First-principles data

amorphous HfO2 between Ti3AlC(001) electrodes, Hf atom (bonded to 6 O at 2.03 to 2.29 Å and 1 Al at 3.33 Å; 4.0 Å from the defect's centre; 2.8 Å into the amorphous HfO2 from the electrode's outer plane) at C on O's site (0.4 Å outside the electrode's outer plane) in a stack | r2SCAN ΔSCF (remark: atoms' shifts narrowly missed their lab check; one small model of the interface; includes a wider rearrangement of the stack; atoms move off their sites; the stack's own moments are left out; a final state screened by an electron from the metal, up to 1 eV under the poorly screened one; the oxide's binding energies are probably too high) | Hf 4f core-level shift relative to the free HfF<sub>4</sub> molecule (solid BE from E<sub>F</sub>, molecular BE from E<sub>vac</sub>): -8.72 eV
monoclinic HfO<sub>2</sub>(010) sandwiched between W(110) electrodes with 5.6 additional O atoms/nm², Hf atom (bonded to 6 O at 2.02 to 2.34 Å and 1 C at 2.23 Å; bonded to the added C; 3.1 Å into the monoclinic HfO2(010) from the electrode's outer plane) at C on O's site (1.5 Å outside the electrode's outer plane) in a stack | LAK ΔSCF on r2SCAN geometries (remark: atoms' shifts narrowly missed their lab check; one small model of the interface; the oxide's binding energies are probably too high) | Hf 4f core-level shift relative to the free HfF<sub>4</sub> molecule (solid BE from E<sub>F</sub>, molecular BE from E<sub>vac</sub>): -8.71 eV
Pt(111)/m-HfO<sub>2</sub>(010)/Pt(111) MIM stack, Hf atom (bonded to 6 O at 1.98 to 2.69 Å and 1 F at 2.13 Å; bonded to the added F; 3.0 Å into the monoclinic HfO2(010) from the electrode's outer plane) at interstitial F (1.9 Å into the monoclinic HfO2(010) from the electrode's outer plane) in a stack | PBEsol ΔSCF on r2SCAN geometries (remark: atoms' shifts narrowly missed their lab check; one small model of the interface; the oxide's binding energies are probably too high) | Hf 4f core-level shift relative to the free HfF<sub>4</sub> molecule (solid BE from E<sub>F</sub>, molecular BE from E<sub>vac</sub>): -9.03 eV
orthorhombic-phase Hf<sub>0.5</sub>Zr<sub>0.5</sub>O<sub>2</sub> layer contacted on both sides by tungsten (001), Hf atom (bonded to 5 O at 2.10 to 2.23 Å, 1 F at 2.17 Å and 1 W at 3.74 Å; bonded to the added F; 2.6 Å into the orthorhombic Hf0.5Zr0.5O2 from the electrode's outer plane that the polarization points towards) at F on O's site (2.1 Å into the orthorhombic Hf0.5Zr0.5O2 from the electrode's outer plane that the polarization points towards) in a stack | PBEsol ΔSCF on r2SCAN geometries (remark: atoms' shifts narrowly missed their lab check; one small model of the interface; a final state screened by an electron from the metal, up to 1 eV under the poorly screened one; the oxide's binding energies are probably too high) | Hf 4f core-level shift relative to the free HfF<sub>4</sub> molecule (solid BE from E<sub>F</sub>, molecular BE from E<sub>vac</sub>): -8.68 eV